We ran mBEEF on Hf2CuGa [No. 225] (remark: doubtful: it includes the strain energy of another functional's geometry) and found that its ΔHf is -0.33 eV per atom.

We ran GGA-PBEsol on La6In2N [No. 225] and found that its ΔHf is -0.60 eV per atom.

When ZrTeSe4 [No. 10] is calculated with SevenNet-0+D3(BJ) (machine-learned potential), the ΔHf is -0.68 eV per atom.

When SrReF6 [Fm-3m] is calculated with SevenNet-0+D3(BJ) (machine-learned potential), the ΔHf is -2.70 eV per atom.

When Fe5GaAl4 [No. 123] is calculated with MACE-MPA-0 (machine-learned potential), the ΔHf is -0.27 eV per atom.

We ran r²SCAN+rVV10 on CaPd4Ga6 [P-6m2] (remark: doubtful: it includes the strain energy of another functional's geometry) and found that its ΔHf is -0.61 eV per atom.

When Sn2SeTe [No. 26] is calculated with RPA@r²SCAN, the ΔHf is -0.35 eV per atom.

We ran r²SCAN-L on Mg2Zn2S3Te [Cm] (remark: doubtful: it includes the strain energy of another functional's geometry) and found that its ΔHf is -1.07 eV per atom.

When Zr2Ti4NbN7 [No. 166] is calculated with HSE06, the ΔHf is -1.69 eV per atom.

We ran r²SCAN+SOC on Y3MoC3 [No. 63] and found that its ΔHf is -0.52 eV per atom.

When SrMgAuAg [No. 160] is calculated with r²SCAN+SOC (remark: doubtful: it includes the strain energy of another functional's geometry), the ΔHf is -0.49 eV per atom.

We ran GGA-PBEsol on CdZn3S4 [No. 8] and found that its ΔHf is -0.76 eV per atom.

We ran HSE06 on AgIn3P2Te2 [No. 115] and found that its ΔHf is -0.35 eV per atom.

We ran GGA-PBEsol on In6Al3GaP10 [No. 5] (remark: doubtful: it relaxed to a cell whose proportions differ from the given one's by over 8%) and found that its ΔHf is -0.32 eV per atom.

When CuAuSn [No. 216] is calculated with optB86b-vdW (remark: doubtful: it includes the strain energy of another functional's geometry), the ΔHf is -0.05 eV per atom.

We ran mBEEF on Mg3InO [No. 221] and found that its ΔHf is -1.05 eV per atom.

We ran r²SCAN+D3(BJ) on Sc2AlN3 [No. 11] and found that its ΔHf is -1.93 eV per atom.

When ScPtSn [P-62m] is calculated with r²SCAN, the ΔHf is -1.08 eV per atom.

When BaAlP2O8 [No. 164] is calculated with MS-PBEl (remark: doubtful: it includes the strain energy of another functional's geometry), the ΔHf is -2.53 eV per atom.

We ran TM on Mg4YPt2 [No. 136] (remark: doubtful: it includes the strain energy of another functional's geometry) and found that its ΔHf is -0.56 eV per atom.

When Mg2Co3Ga [P63/mmc] is calculated with PET-OMat-S (machine-learned potential), the ΔHf is -0.14 eV per atom.

When Mg2HgZn2Se5 [No. 119] is calculated with r²SCAN, the ΔHf is -0.96 eV per atom.

We ran r²SCAN+rVV10 on Zr2NiP2 [No. 194] and found that its ΔHf is -1.44 eV per atom.

When Ba4Sn2Bi5 [P2/m] is calculated with r²SCAN, the ΔHf is -0.80 eV per atom.

We ran optB86b-vdW on Pd2AsTe [No. 187] (remark: doubtful: it includes the strain energy of another functional's geometry) and found that its ΔHf is -0.28 eV per atom.

We ran rev-vdW-DF2 on a sheet of Mg2Al2S3Te2 [P-3m1] (1 layer) (remark: doubtful: it includes the strain energy of another functional's geometry) and found that its ΔHf is -1.06 eV per atom.

We ran PET-OMAD-S (machine-learned potential) on Ta5W4Cu [P4/mmm] and found that its ΔHf is -0.03 eV per atom.

When V5Al [No. 65] is calculated with HSE06 (remark: doubtful: it includes the strain energy of another functional's geometry), the ΔHf is -0.17 eV per atom.

We ran BEEF-vdW on Fe2Ir [No. 12] (remark: doubtful: it includes the strain energy of another functional's geometry) and found that its ΔHf is -0.01 eV per atom.

We ran PET-MAD-S 1.6 (machine-learned potential) on VTe4 [No. 124] and found that its ΔHf is -0.18 eV per atom.

We ran r²SCAN on Pt2CuZn [No. 139] and found that its ΔHf is -0.42 eV per atom.

We ran optB86b-vdW on Be3Zn4Te7 [No. 160] (remark: doubtful: it includes the strain energy of another functional's geometry) and found that its ΔHf is -0.37 eV per atom.